Simulation summary

formula; system; functional; remark; result
a-SiO2 with an OH site density of 4.1 sites/nm²; reaction OH* + PhCOOH → C7H5O2* + H2O (PhCOOH = benzoic acid), supercell area 1.45 nm², p_gas = 10 Pa; transition-state theory on r2SCAN+rVV10; "not checked against measurements; one patch of a glass that a learned potential made; the slab has a lower form; with estimated vibrations"; "Arrhenius desorption energy E_des of the gaseous product, T = 250 °C 0.59 eV; log10 of the product desorption prefactor in s⁻¹ (250 °C) 15.4; log10 of the first-order rate constant for desorption of the gaseous product in s⁻¹ at 250 °C 9.7"
amorphous HfO2 with 6.7 OH per nm²; reaction O-H* + HfCl4 → O-HfCl3* + HCl, 1.19 nm² cell, gas at 10 Pa; transition-state theory on ωB97M-V//r2SCAN+rVV10; "not checked against measurements; one patch of a glass that a learned potential made"; "Arrhenius desorption energy E_des of the gaseous product, T = 250 °C 0.19 eV; log10 of the first-order rate constant for desorption of the gaseous product in s⁻¹ at 250 °C 12.4"
(0001) face of beta-Si3N4 carrying 6.0 silicon-hydrogen bonds and 6.0 NH groups per square nanometre; reaction Si-H* + HfCl4 → Si-Cl* + HfHCl3, supercell area 1.50 nm², p_gas = 10 Pa; transition-state theory on ωB97M-V//r2SCAN+rVV10; not checked against measurements; "Arrhenius desorption energy E_des of the gaseous product, T = 250 °C 0.72 eV; log10 of the first-order rate constant for desorption of the gaseous product in s⁻¹ at 250 °C 10.6"
amorphous Al2O3 with 7.2 OH per nm²; "reaction [C2H3O2]* + Mo(MeCp)(CO)2(NO) → [C2H3O2]Mo(MeCp)(CO)(NO)* + CO (Mo(MeCp)(CO)2(NO) = dicarbonyl(methylcyclopentadienyl)(nitrosyl)molybdenum) at a full inhibitor layer of acetic acid (bound by AcOH + OH* → C2H3O2* + H2O; 5.4 per nm²), less one molecule per cell,, 1.11 nm² cell, gas at 10 Pa"; transition-state theory on HSE06-D3(BJ)//r2SCAN+rVV10; "not checked against measurements; one patch of a glass that a learned potential made; the reference layer relaxed to a lower form; the slab has a lower form; with estimated vibrations"; "Arrhenius desorption energy E_des of the gaseous product, T = 250 °C 0.13 eV; log10 of the first-order rate constant for desorption of the gaseous product in s⁻¹ at 250 °C 12.6"
bare Ru(0001) slab; "reaction C5H14NSi* + H2 → SiMe3(NMe2) + H* at a full inhibitor layer of (dimethylamino)trimethylsilane (bound by SiMe3(NMe2) → SiC5H14N* + ½ H2; 1.9 per nm²), supercell area 1.57 nm², p_gas = 10 Pa"; transition-state theory on optB88-vdW//r2SCAN+rVV10; r2SCAN+rVV10 missed its lab check on layers' densities and losses; "Arrhenius desorption energy E_des of the gaseous product, T = 250 °C 1.05 eV; log10 of the first-order rate constant for desorption of the gaseous product in s⁻¹ at 250 °C 8.4"
bare Cu(111); "reaction C4H10N* + H2 → BuNH2 + H* at a full inhibitor layer of butylamine (bound by BuNH2 → C4H10N* + ½ H2; 6.1 per nm²), 1.48 nm² cell, gas at 10 Pa"; transition-state theory on rev-vdW-DF2//r2SCAN+rVV10; "r2SCAN+rVV10 missed its lab check on layers' densities and losses; with estimated vibrations"; "Arrhenius desorption energy E_des of the gaseous product, T = 250 °C 0.68 eV; log10 of the first-order rate constant for desorption of the gaseous product in s⁻¹ at 250 °C 11.8"
bare Mo(110); "reaction C6H6N* + H2 → aniline + H* at a full inhibitor layer of aniline (bound by aniline → C6H6N* + ½ H2; 2.6 per nm²), 1.54 nm² cell, gas at 10 Pa"; transition-state theory on rev-vdW-DF2//r2SCAN+rVV10; r2SCAN+rVV10 missed its lab check on layers' densities and losses; "Arrhenius desorption energy E_des of the gaseous product, T = 250 °C 2.31 eV; log10 of the first-order rate constant for desorption of the gaseous product in s⁻¹ at 250 °C -2.6"
a-TiO2 with an OH site density of 4.1 sites/nm²; reaction O-H* + Ru(dmpd)2 → O-Ru(dmpd)* + Hdmpd (Ru(dmpd)2 = bis(2,4-dimethylpentadienyl)ruthenium), supercell area 1.46 nm², p_gas = 10 Pa; transition-state theory on HSE06-D3(BJ)//r2SCAN+rVV10; "not checked against measurements; one patch of a glass that a learned potential made"; "Arrhenius desorption energy E_des of the gaseous product, T = 250 °C 1.76 eV; log10 of the first-order rate constant for desorption of the gaseous product in s⁻¹ at 250 °C 4.1"
a-Ta2O5 with an OH site density of 4.7 sites/nm²; "reaction O-H* + Hf(NMe2)4 → O-Hf(NMe2)3* + HNMe2 (Hf(NMe2)4 = tetrakis(dimethylamido)hafnium) at a full inhibitor layer of butanethiol (bound by BuSH + OH* → C4H9S* + H2O; 3.1 per nm²), less one molecule per cell,, supercell area 1.27 nm², p_gas = 10 Pa"; transition-state theory on optB88-vdW//r2SCAN+rVV10; "not checked against measurements; an upper limit; one patch of a glass that a learned potential made; other bonds change too; the slab has a lower form; with estimated vibrations"; "Arrhenius desorption energy E_des of the gaseous product, T = 250 °C 1.66 eV; log10 of the first-order rate constant for desorption of the gaseous product in s⁻¹ at 250 °C 2.3"
m-ZrO2(-111) hydroxylated with 4.5 bridging OH nm⁻²; "reaction C3H9OSi* + H2O → C3H10OSi + OH* at a full inhibitor layer of (dimethylamino)trimethylsilane (bound by SiMe3(NMe2) + H* → SiC3H9* + C2H7N; 3.0 per nm²), supercell area 1.33 nm², p_gas = 10 Pa"; transition-state theory on r2SCAN+rVV10; this method missed its lab check on layers' densities and losses; "Arrhenius desorption energy E_des of the gaseous product, T = 250 °C 0.74 eV; log10 of the product desorption prefactor in s⁻¹ (250 °C) 19.6; log10 of the first-order rate constant for desorption of the gaseous product in s⁻¹ at 250 °C 12.5"